Relaxed structures from a DFT study of a neutral S atom on Si's site in clean Si(001)-2×1, with its top layer of As

They can include metastable forms and reference structures, such as a clean host or a free molecule. Learned potentials proposed many of the starting structures, and made any amorphous part.

A slab (As16H32SSi207), relaxed in r2SCAN+rVV10 with the first 64 atoms held:
256
Lattice="15.3748 0 0 0 15.3748 0 0 0 32.5" pbc="T T F"
H 1.133 1.922 6
H 2.711 1.922 6
H 4.977 1.922 6
H 6.554 1.922 6
H 8.82 1.922 6
H 10.398 1.922 6
H 12.664 1.922 6
H 14.242 1.922 6
H 1.133 5.766 6
H 2.711 5.766 6
H 4.977 5.766 6
H 6.554 5.766 6
H 8.82 5.766 6
H 10.398 5.766 6
H 12.664 5.766 6
H 14.242 5.766 6
H 1.133 9.609 6
H 2.711 9.609 6
H 4.977 9.609 6
H 6.554 9.609 6
H 8.82 9.609 6
H 10.398 9.609 6
H 12.664 9.609 6
H 14.242 9.609 6
H 1.133 13.453 6
H 2.711 13.453 6
H 4.977 13.453 6
H 6.554 13.453 6
H 8.82 13.453 6
H 10.398 13.453 6
H 12.664 13.453 6
H 14.242 13.453 6
Si 0 1.922 6.968
Si 3.844 1.922 6.968
Si 7.687 1.922 6.968
Si 11.531 1.922 6.968
Si 0 5.766 6.968
Si 3.844 5.766 6.968
Si 7.687 5.766 6.968
Si 11.531 5.766 6.968
Si 0 9.609 6.968
Si 3.844 9.609 6.968
Si 7.687 9.609 6.968
Si 11.531 9.609 6.968
Si 0 13.453 6.968
Si 3.844 13.453 6.968
Si 7.687 13.453 6.968
Si 11.531 13.453 6.968
Si 0 0 8.327
Si 3.844 0 8.327
Si 7.687 0 8.327
Si 11.531 0 8.327
Si 0 3.844 8.327
Si 3.844 3.844 8.327
Si 7.687 3.844 8.327
Si 11.531 3.844 8.327
Si 0 7.687 8.327
Si 3.844 7.687 8.327
Si 7.687 7.687 8.327
Si 11.531 7.687 8.327
Si 0 11.531 8.327
Si 3.844 11.531 8.327
Si 7.687 11.531 8.327
Si 11.531 11.531 8.327
Si 5.766 0 9.688
Si 9.609 -0.001 9.68
Si 13.453 0 9.688
Si 1.922 3.843 9.681
Si 5.766 3.843 9.688
Si 9.609 3.843 9.68
Si 13.453 3.843 9.688
Si 1.922 7.688 9.681
Si 5.766 7.688 9.688
Si 9.609 7.688 9.68
Si 13.453 7.688 9.688
Si 1.923 11.533 9.681
Si 5.766 11.531 9.688
Si 9.609 11.532 9.68
Si 13.453 11.531 9.688
Si 1.923 15.373 9.682
Si 1.923 1.92 11.036
Si 5.766 1.921 11.049
Si 9.608 1.921 11.034
Si 1.923 5.766 11.035
Si 5.765 5.766 11.049
Si 9.608 5.766 11.033
Si 13.453 5.766 11.049
Si 1.923 9.611 11.036
Si 5.766 9.61 11.049
Si 9.608 9.61 11.034
Si 1.925 13.453 11.041
Si 9.607 13.453 11.035
Si 13.452 13.453 11.05
Si 13.453 1.921 11.05
Si 13.453 9.61 11.05
Si 5.766 13.453 11.05
Si 0.009 1.919 12.401
Si 3.836 1.92 12.401
Si 7.696 1.921 12.401
Si 11.52 1.92 12.4
Si 0.009 5.766 12.4
Si 3.836 5.765 12.402
Si 7.696 5.766 12.4
Si 11.521 5.766 12.398
Si 0.009 9.612 12.401
Si 3.837 9.611 12.401
Si 7.696 9.61 12.401
Si 11.52 9.611 12.399
Si 0.007 13.453 12.402
Si 3.842 13.453 12.409
Si 7.695 13.453 12.403
Si 11.52 13.453 12.4
Si 3.837 0.003 13.767
Si 7.699 0.001 13.763
Si 11.513 -0.001 13.76
Si 0.017 3.842 13.757
Si 3.832 3.842 13.759
Si 7.699 3.843 13.758
Si 11.516 3.843 13.756
Si 0.017 7.689 13.757
Si 3.832 7.689 13.759
Si 7.699 7.688 13.758
Si 11.516 7.688 13.756
Si 0.012 11.533 13.763
Si 3.837 11.528 13.767
Si 7.699 11.531 13.763
Si 11.513 11.532 13.76
Si 0.011 15.373 13.763
Si 5.773 0.006 15.105
Si 1.924 3.842 15.146
Si 5.766 3.842 15.091
Si 9.608 3.842 15.144
Si 13.453 3.84 15.081
Si 1.924 7.689 15.146
Si 5.766 7.689 15.091
Si 9.608 7.689 15.144
Si 13.453 7.691 15.081
Si 1.924 11.534 15.145
Si 5.772 11.525 15.105
Si 13.446 11.534 15.091
Si 1.924 15.372 15.145
Si 13.446 15.372 15.091
Si 9.606 11.533 15.151
Si 9.605 15.373 15.15
Si 13.449 1.922 16.433
Si 5.757 5.766 16.434
Si 13.463 5.766 16.419
Si 13.45 9.609 16.433
Si 5.767 13.453 16.446
Si 13.443 13.453 16.444
Si 1.926 1.918 16.513
Si 5.773 1.933 16.456
Si 9.605 1.923 16.519
Si 1.929 5.766 16.515
Si 9.607 5.766 16.511
Si 1.926 9.613 16.513
Si 5.773 9.598 16.456
Si 9.605 9.609 16.519
Si 1.926 13.453 16.518
Si 9.602 13.453 16.526
Si 3.884 1.924 17.841
Si 11.567 1.915 17.833
Si 15.332 1.914 17.823
Si 3.887 5.765 17.844
Si 7.639 5.766 17.827
Si 11.582 5.766 17.81
Si 15.335 5.766 17.823
Si 3.884 9.607 17.841
Si 11.567 9.616 17.833
Si 15.332 9.617 17.823
Si 3.889 13.453 17.844
Si 11.561 13.453 17.849
Si 15.332 13.452 17.828
Si 7.658 1.934 17.863
Si 7.658 9.598 17.863
Si 7.641 13.453 17.851
Si 3.907 0.003 19.201
Si 7.617 0.004 19.211
Si 11.582 0.005 19.207
Si 3.91 3.842 19.202
Si 15.322 3.837 19.171
Si 7.613 3.876 19.222
Si 11.619 3.853 19.177
Si 3.911 7.688 19.202
Si 7.612 7.655 19.223
Si 11.619 7.679 19.176
Si 15.323 7.694 19.171
Si 3.907 11.528 19.201
Si 7.617 11.527 19.211
Si 11.582 11.526 19.206
Si 15.312 11.534 19.186
Si 15.311 15.37 19.187
Si 1.918 0.001 20.421
Si 9.597 0.034 20.442
Si 1.916 3.844 20.418
Si 9.638 3.876 20.402
Si 1.916 7.687 20.418
Si 9.638 7.656 20.403
Si 1.918 11.53 20.422
Si 9.597 11.497 20.441
Si 5.759 0.01 20.698
Si 13.472 3.831 20.656
Si 5.755 3.864 20.704
Si 5.755 7.666 20.705
Si 13.472 7.701 20.657
Si 5.759 11.522 20.698
Si 13.455 11.536 20.67
Si 13.454 15.369 20.67
Si 1.915 1.923 21.723
Si 1.861 5.766 21.717
S 9.63 5.766 21.654
Si 1.915 9.607 21.724
Si 1.918 13.453 21.723
Si 9.603 13.453 21.73
Si 9.581 1.973 21.774
Si 9.581 9.56 21.773
Si 13.441 5.766 22.03
Si 5.757 1.934 22.106
Si 13.458 1.914 22.072
Si 5.762 5.765 22.123
Si 5.757 9.597 22.107
Si 13.459 9.618 22.072
Si 5.759 13.453 22.096
Si 13.45 13.453 22.086
Si 0.167 1.923 23.245
Si 11.371 1.937 23.237
Si 3.63 5.765 23.201
Si 11.336 5.766 23.17
Si 0.167 9.607 23.246
Si 11.371 9.596 23.237
Si 0.171 13.453 23.247
Si 11.353 13.453 23.25
Si 3.654 1.934 23.256
Si 7.83 1.975 23.311
Si 0.126 5.766 23.251
Si 3.654 9.597 23.257
Si 7.83 9.557 23.31
Si 3.659 13.453 23.254
Si 7.858 13.453 23.254
Si 7.038 5.767 24.153
As 10.915 3.895 24.588
As 10.916 7.637 24.589
As 0.633 0.001 24.673
As 3.185 0.004 24.677
As 8.33 0.008 24.67
As 10.883 0.016 24.669
As 0.617 3.844 24.671
As 3.177 3.867 24.664
As 0.618 7.687 24.671
As 3.18 7.663 24.664
As 0.633 11.53 24.674
As 3.186 11.527 24.677
As 8.329 11.525 24.67
As 10.882 11.516 24.671
As 8.319 3.83 24.81
As 8.323 7.702 24.809

A slab (As16H32SSi207), relaxed in r2SCAN+rVV10 with the first 64 atoms held:
256
Lattice="15.3748 0 0 0 15.3748 0 0 0 32.5" pbc="T T F"
H 1.133 1.922 6
H 2.711 1.922 6
H 4.977 1.922 6
H 6.554 1.922 6
H 8.82 1.922 6
H 10.398 1.922 6
H 12.664 1.922 6
H 14.242 1.922 6
H 1.133 5.766 6
H 2.711 5.766 6
H 4.977 5.766 6
H 6.554 5.766 6
H 8.82 5.766 6
H 10.398 5.766 6
H 12.664 5.766 6
H 14.242 5.766 6
H 1.133 9.609 6
H 2.711 9.609 6
H 4.977 9.609 6
H 6.554 9.609 6
H 8.82 9.609 6
H 10.398 9.609 6
H 12.664 9.609 6
H 14.242 9.609 6
H 1.133 13.453 6
H 2.711 13.453 6
H 4.977 13.453 6
H 6.554 13.453 6
H 8.82 13.453 6
H 10.398 13.453 6
H 12.664 13.453 6
H 14.242 13.453 6
Si 0 1.922 6.968
Si 3.844 1.922 6.968
Si 7.687 1.922 6.968
Si 11.531 1.922 6.968
Si 0 5.766 6.968
Si 3.844 5.766 6.968
Si 7.687 5.766 6.968
Si 11.531 5.766 6.968
Si 0 9.609 6.968
Si 3.844 9.609 6.968
Si 7.687 9.609 6.968
Si 11.531 9.609 6.968
Si 0 13.453 6.968
Si 3.844 13.453 6.968
Si 7.687 13.453 6.968
Si 11.531 13.453 6.968
Si 0 0 8.327
Si 3.844 0 8.327
Si 7.687 0 8.327
Si 11.531 0 8.327
Si 0 3.844 8.327
Si 3.844 3.844 8.327
Si 7.687 3.844 8.327
Si 11.531 3.844 8.327
Si 0 7.687 8.327
Si 3.844 7.687 8.327
Si 7.687 7.687 8.327
Si 11.531 7.687 8.327
Si 0 11.531 8.327
Si 3.844 11.531 8.327
Si 7.687 11.531 8.327
Si 11.531 11.531 8.327
Si 1.92 0 9.679
Si 5.766 0 9.687
Si 9.611 0 9.679
Si 13.453 0 9.686
Si 1.921 3.842 9.681
Si 5.766 3.842 9.688
Si 9.61 3.842 9.681
Si 13.453 3.842 9.69
Si 1.921 7.687 9.68
Si 5.766 7.687 9.688
Si 9.61 7.687 9.68
Si 13.453 7.687 9.689
Si 1.921 11.532 9.681
Si 5.766 11.532 9.688
Si 9.61 11.532 9.681
Si 13.453 11.533 9.69
Si 1.919 1.92 11.036
Si 5.766 1.92 11.05
Si 9.612 1.92 11.036
Si 1.92 5.765 11.035
Si 5.766 5.765 11.049
Si 9.611 5.765 11.035
Si 1.92 9.61 11.035
Si 5.766 9.61 11.049
Si 9.611 9.61 11.035
Si 1.919 13.455 11.036
Si 5.765 13.455 11.05
Si 9.612 13.455 11.036
Si 13.453 1.918 11.05
Si 13.453 5.765 11.051
Si 13.453 9.61 11.051
Si 13.453 13.457 11.05
Si 0.006 1.918 12.405
Si 3.833 1.917 12.399
Si 7.698 1.917 12.399
Si 11.525 1.918 12.405
Si 0.008 5.764 12.404
Si 3.834 5.763 12.398
Si 7.697 5.763 12.398
Si 11.523 5.764 12.404
Si 0.008 9.611 12.404
Si 3.834 9.612 12.398
Si 7.697 9.612 12.398
Si 11.523 9.611 12.404
Si 0.006 13.457 12.404
Si 3.833 13.459 12.399
Si 7.698 13.459 12.399
Si 11.525 13.457 12.405
Si 0.015 0 13.772
Si 3.83 0 13.767
Si 7.701 0 13.767
Si 11.516 0 13.772
Si 0.008 3.84 13.762
Si 3.826 3.838 13.753
Si 7.705 3.838 13.753
Si 11.523 3.84 13.762
Si 0.012 7.687 13.762
Si 3.828 7.687 13.754
Si 7.703 7.687 13.754
Si 11.52 7.687 13.762
Si 0.008 11.535 13.761
Si 3.826 11.537 13.753
Si 7.705 11.537 13.753
Si 11.523 11.535 13.761
Si 5.766 0 15.1
Si 13.453 0 15.102
Si 1.919 3.833 15.142
Si 5.766 3.827 15.074
Si 9.613 3.833 15.142
Si 13.453 3.847 15.103
Si 1.923 7.687 15.145
Si 5.766 7.688 15.078
Si 9.609 7.687 15.145
Si 13.453 7.687 15.097
Si 1.918 11.542 15.141
Si 5.765 11.548 15.073
Si 9.613 11.542 15.141
Si 13.453 11.527 15.102
Si 1.927 0 15.162
Si 9.604 0 15.162
Si 5.766 1.923 16.448
Si 13.453 1.924 16.449
Si 5.766 5.75 16.404
Si 5.765 9.625 16.404
Si 5.766 13.452 16.447
Si 13.453 13.45 16.449
Si 1.929 1.924 16.534
Si 9.602 1.924 16.534
Si 1.912 5.756 16.504
Si 9.619 5.756 16.504
Si 13.453 5.772 16.454
Si 1.911 9.619 16.503
Si 9.619 9.619 16.503
Si 13.453 9.602 16.454
Si 1.929 13.451 16.533
Si 9.602 13.451 16.533
Si 11.57 1.925 17.847
Si 15.335 1.925 17.846
Si 3.887 5.728 17.797
Si 7.645 5.728 17.797
Si 11.565 5.768 17.847
Si 15.341 5.768 17.847
Si 3.886 9.648 17.796
Si 7.645 9.648 17.796
Si 11.565 9.606 17.847
Si 15.34 9.606 17.847
Si 11.571 13.45 17.846
Si 15.336 13.449 17.846
Si 3.896 1.927 17.86
Si 7.635 1.927 17.86
Si 3.896 13.449 17.859
Si 7.635 13.449 17.859
Si 3.922 7.688 19.058
Si 7.61 7.688 19.058
Si 3.917 0 19.218
Si 7.614 0 19.218
Si 11.588 0 19.201
Si 15.318 0 19.201
Si 11.587 3.847 19.207
Si 15.318 3.847 19.207
Si 3.921 3.853 19.224
Si 7.61 3.853 19.224
Si 11.545 7.687 19.213
Si 15.361 7.687 19.213
Si 3.92 11.523 19.223
Si 7.611 11.523 19.223
Si 11.588 11.527 19.207
Si 15.318 11.527 19.207
S 5.766 7.688 20.326
Si 1.926 0 20.437
Si 9.605 0 20.437
Si 1.928 3.849 20.441
Si 9.603 3.849 20.441
Si 2.007 7.687 20.448
Si 9.524 7.686 20.448
Si 1.928 11.525 20.44
Si 9.603 11.525 20.44
Si 5.766 0 20.723
Si 13.453 -0.001 20.673
Si 13.453 3.845 20.683
Si 5.766 3.865 20.741
Si 13.453 7.687 20.668
Si 5.765 11.511 20.738
Si 13.453 11.528 20.683
Si 1.925 1.923 21.741
Si 9.606 1.923 21.741
Si 1.925 13.451 21.74
Si 9.606 13.451 21.74
Si 1.959 5.763 21.758
Si 9.571 5.763 21.758
Si 1.959 9.61 21.757
Si 9.573 9.61 21.757
Si 5.766 1.931 22.126
Si 13.453 1.916 22.083
Si 13.453 5.772 22.084
Si 13.453 9.601 22.083
Si 5.765 13.444 22.125
Si 13.453 13.457 22.083
Si 5.765 5.605 22.341
Si 5.766 9.768 22.338
Si 0.164 1.919 23.25
Si 11.367 1.918 23.25
Si 0.172 5.772 23.248
Si 11.358 5.771 23.248
Si 0.173 9.602 23.247
Si 11.358 9.601 23.247
Si 11.366 13.454 23.25
Si 3.657 1.93 23.283
Si 7.874 1.93 23.283
Si 3.658 13.444 23.282
Si 7.873 13.444 23.282
Si 0.165 13.455 23.25
Si 3.652 5.747 23.352
Si 7.879 5.747 23.352
Si 3.653 9.625 23.35
Si 7.879 9.625 23.35
As 0.628 -0.001 24.681
As 3.181 -0.001 24.695
As 8.35 -0.001 24.695
As 10.903 -0.001 24.681
As 0.583 3.838 24.682
As 3.13 3.819 24.742
As 8.401 3.818 24.742
As 10.948 3.838 24.682
As 0.61 7.687 24.693
As 10.921 7.687 24.693
As 0.587 11.535 24.682
As 10.944 11.535 24.682
As 3.134 11.554 24.739
As 8.398 11.554 24.74
As 3.16 7.686 24.754
As 8.371 7.686 24.754

A slab (As16H32SSi207), relaxed in r2SCAN+rVV10 with the first 64 atoms held:
256
Lattice="15.3748 0 0 0 15.3748 0 0 0 32.5" pbc="T T F"
H 1.133 1.922 6
H 2.711 1.922 6
H 4.977 1.922 6
H 6.554 1.922 6
H 8.82 1.922 6
H 10.398 1.922 6
H 12.664 1.922 6
H 14.242 1.922 6
H 1.133 5.766 6
H 2.711 5.766 6
H 4.977 5.766 6
H 6.554 5.766 6
H 8.82 5.766 6
H 10.398 5.766 6
H 12.664 5.766 6
H 14.242 5.766 6
H 1.133 9.609 6
H 2.711 9.609 6
H 4.977 9.609 6
H 6.554 9.609 6
H 8.82 9.609 6
H 10.398 9.609 6
H 12.664 9.609 6
H 14.242 9.609 6
H 1.133 13.453 6
H 2.711 13.453 6
H 4.977 13.453 6
H 6.554 13.453 6
H 8.82 13.453 6
H 10.398 13.453 6
H 12.664 13.453 6
H 14.242 13.453 6
Si 0 1.922 6.968
Si 3.844 1.922 6.968
Si 7.687 1.922 6.968
Si 11.531 1.922 6.968
Si 0 5.766 6.968
Si 3.844 5.766 6.968
Si 7.687 5.766 6.968
Si 11.531 5.766 6.968
Si 0 9.609 6.968
Si 3.844 9.609 6.968
Si 7.687 9.609 6.968
Si 11.531 9.609 6.968
Si 0 13.453 6.968
Si 3.844 13.453 6.968
Si 7.687 13.453 6.968
Si 11.531 13.453 6.968
Si 0 0 8.327
Si 3.844 0 8.327
Si 7.687 0 8.327
Si 11.531 0 8.327
Si 0 3.844 8.327
Si 3.844 3.844 8.327
Si 7.687 3.844 8.327
Si 11.531 3.844 8.327
Si 0 7.687 8.327
Si 3.844 7.687 8.327
Si 7.687 7.687 8.327
Si 11.531 7.687 8.327
Si 0 11.531 8.327
Si 3.844 11.531 8.327
Si 7.687 11.531 8.327
Si 11.531 11.531 8.327
Si 1.921 0 9.68
Si 5.766 0.001 9.687
Si 9.61 0.001 9.68
Si 13.453 0.005 9.687
Si 1.922 3.842 9.68
Si 5.766 3.842 9.688
Si 9.61 3.842 9.68
Si 13.453 3.843 9.689
Si 1.922 7.686 9.68
Si 5.766 7.686 9.688
Si 9.61 7.686 9.68
Si 13.453 7.686 9.689
Si 1.921 11.531 9.68
Si 5.766 11.532 9.688
Si 9.61 11.531 9.68
Si 13.453 11.532 9.69
Si 1.921 1.921 11.037
Si 9.611 1.921 11.037
Si 1.921 5.763 11.035
Si 5.766 5.763 11.05
Si 9.61 5.763 11.035
Si 1.92 9.608 11.034
Si 5.766 9.609 11.049
Si 9.611 9.608 11.034
Si 1.919 13.454 11.035
Si 5.765 13.455 11.048
Si 9.612 13.454 11.034
Si 13.453 13.459 11.045
Si 5.766 1.922 11.052
Si 13.453 1.924 11.054
Si 13.453 5.764 11.052
Si 13.453 9.608 11.051
Si 0.01 1.923 12.407
Si 3.834 1.92 12.402
Si 7.698 1.92 12.402
Si 11.522 1.923 12.407
Si 0.009 5.761 12.404
Si 3.834 5.761 12.4
Si 7.697 5.761 12.4
Si 11.522 5.762 12.404
Si 0.009 9.607 12.403
Si 3.834 9.609 12.398
Si 7.697 9.609 12.398
Si 11.523 9.607 12.403
Si 0.004 13.458 12.399
Si 3.833 13.457 12.398
Si 7.698 13.457 12.397
Si 11.526 13.458 12.4
Si 0.014 0.001 13.766
Si 3.83 0 13.763
Si 7.702 0 13.763
Si 11.517 0.002 13.766
Si 0.016 3.844 13.77
Si 3.828 3.841 13.762
Si 7.703 3.841 13.762
Si 11.515 3.844 13.77
Si 0.013 7.682 13.762
Si 3.828 7.685 13.755
Si 7.703 7.685 13.755
Si 11.518 7.682 13.762
Si 0.005 11.535 13.753
Si 3.826 11.535 13.751
Si 7.705 11.535 13.751
Si 11.526 11.535 13.753
Si 5.766 0.002 15.093
Si 5.766 3.833 15.088
Si 13.453 3.837 15.098
Si 1.924 7.682 15.148
Si 5.766 7.682 15.079
Si 9.607 7.682 15.148
Si 13.453 7.677 15.095
Si 1.913 11.544 15.131
Si 5.766 11.543 15.072
Si 9.618 11.543 15.132
Si 13.453 11.52 15.096
Si 13.453 15.37 15.096
Si 1.924 0.005 15.155
Si 9.607 0.005 15.155
Si 1.927 3.843 15.161
Si 9.604 3.843 15.161
Si 5.766 1.92 16.448
Si 13.453 1.915 16.446
Si 5.766 5.758 16.425
Si 13.453 5.757 16.446
Si 5.765 9.618 16.403
Si 13.453 9.593 16.447
Si 13.453 13.443 16.44
Si 5.766 13.453 16.436
Si 1.93 1.923 16.536
Si 9.602 1.923 16.536
Si 1.929 5.769 16.537
Si 9.602 5.769 16.537
Si 1.903 9.62 16.491
Si 9.627 9.619 16.492
Si 1.921 13.453 16.518
Si 9.61 13.453 16.518
Si 11.573 1.91 17.846
Si 15.333 1.911 17.846
Si 11.572 5.749 17.847
Si 15.335 5.75 17.847
Si 3.911 5.753 17.848
Si 7.621 5.753 17.848
Si 11.568 9.591 17.843
Si 15.337 9.591 17.843
Si 3.874 9.654 17.778
Si 7.655 9.653 17.78
Si 11.574 13.439 17.838
Si 15.333 13.439 17.838
Si 3.887 13.464 17.835
Si 7.644 13.464 17.836
Si 3.897 1.932 17.86
Si 7.635 1.932 17.859
Si 3.873 7.742 19.091
Si 7.657 7.74 19.094
Si 3.915 0.001 19.209
Si 7.617 0.001 19.209
Si 3.934 3.847 19.24
Si 7.598 3.847 19.239
Si 11.589 3.828 19.209
Si 15.317 3.829 19.209
Si 11.568 7.665 19.207
Si 15.338 7.666 19.207
Si 3.903 11.535 19.182
Si 7.628 11.535 19.183
Si 11.595 11.514 19.196
Si 15.312 11.514 19.197
Si 11.592 15.357 19.199
Si 15.315 15.357 19.199
Si 1.929 3.824 20.44
Si 9.602 3.824 20.439
Si 1.964 7.649 20.449
Si 9.567 7.647 20.45
Si 1.924 11.507 20.421
Si 9.607 11.507 20.42
Si 1.925 15.358 20.429
Si 9.607 15.358 20.429
S 5.765 7.778 20.483
Si 13.453 3.82 20.686
Si 13.453 7.667 20.677
Si 5.765 11.506 20.658
Si 13.453 11.506 20.683
Si 13.453 15.345 20.678
Si 5.766 15.357 20.706
Si 5.766 3.846 20.773
Si 1.923 1.899 21.742
Si 9.61 1.898 21.742
Si 1.923 9.58 21.722
Si 9.61 9.58 21.722
Si 1.924 13.428 21.723
Si 9.606 13.428 21.723
Si 1.961 5.727 21.768
Si 9.57 5.726 21.769
Si 5.766 1.903 22.133
Si 13.454 1.885 22.084
Si 13.453 5.746 22.086
Si 5.767 9.602 22.066
Si 13.454 9.583 22.093
Si 5.766 13.416 22.085
Si 13.453 13.423 22.094
Si 5.767 5.548 22.395
Si 3.675 9.521 23.231
Si 7.858 9.52 23.231
Si 3.673 13.417 23.244
Si 7.858 13.416 23.245
Si 11.351 13.417 23.25
Si 0.162 1.885 23.251
Si 3.655 1.899 23.287
Si 7.878 1.899 23.287
Si 11.371 1.885 23.251
Si 0.17 5.732 23.251
Si 11.362 5.731 23.252
Si 0.179 9.568 23.253
Si 11.354 9.568 23.253
Si 0.18 13.418 23.251
Si 3.659 5.677 23.363
Si 7.873 5.675 23.363
As 3.234 11.475 24.65
As 0.557 3.797 24.694
As 10.976 3.795 24.694
As 8.351 7.65 24.714
As 0.628 7.652 24.688
As 3.181 7.651 24.714
As 10.905 7.651 24.688
As 0.676 11.491 24.668
As 8.299 11.474 24.65
As 10.855 11.491 24.668
As 0.64 15.337 24.679
As 3.192 15.328 24.684
As 8.34 15.327 24.684
As 10.892 15.336 24.678
As 3.104 3.77 24.759
As 8.428 3.768 24.759
